DFT results

crystal, symmetry, theory, remark, excess enthalpy over a mechanical mixture of Imma ZnInAlO4 and Imma ZnGaAlO4 [meV atom⁻¹]
Al2 Ga1 In1 O8 Zn2, "C2/m, No. 12", DFT (LDA), doubtful: it includes the strain energy of another functional's geometry, 5.670